HSE06 predicts that a neutral Ba interstitial in Ba2Mg3AlGe4 [P-4m2] (30-atom cell, from the pure elements) (remark: doubtful: it includes the strain energy of another functional's geometry) has a defect formation energy of 3.6 eV.
r²SCAN gives a neutral Co vacancy in TiCrCo2 [P4/mmm] (32-atom cell, from the pure elements) (remark: doubtful) a defect formation energy of 2.2 eV.
HSE06 predicts that a neutral Ge(As) center in BaGeAs2O8 [C2/m] (36 atoms per supercell, pure elements as reference) (remark: doubtful: two programs disagree under PBEsol) has a defect formation energy of 1.5 eV.
MACE-MPA-0+D3(BJ) (machine-learned potential) predicts that a neutral V(N) center (site 2 of 8) in Sc3GaAl4N8 [Cm] (32 atoms per supercell, pure elements as reference) has a defect formation energy of 4.3 eV.